Computed values

When MoNbN$_2$ (I4$_1$/amd, no. 141) is calculated with MACE-MPA-0 (machine-learned potential), the volume per atom is 10.8 A^3/atom.
We ran PBEsol on Ta$_3$V$_3$GaGe (R3, no. 146) (-1.5% biaxial strain in the (10-10) plane) and found that its DOS within ~0.2 eV of E$_F$ is 1.369 states/eV per atom, its strain energy is 4.396 meV atom⁻¹ and its half-trace of the in-plane stress tensor (compression negative) is -3.896 GPa.